Simulation summary

At the PBEsol level, the (100) facet of orthorhombic PdNiGe₂ (space group Pmn2₁, orthorhombic) (film 7.0 angstroms in thickness) shows a WF of 4.55 eV.